Compound & Symmetry & Functional & Remark & Mixing energy relative to CeO$_2$ and ZrO$_2$ in the Fm-3m structure [meV atom⁻¹] \\
\hline
CeZr3O8 & Pm-3m & r²SCAN & doubtful: it includes the strain energy of another functional's geometry & 35.86 \\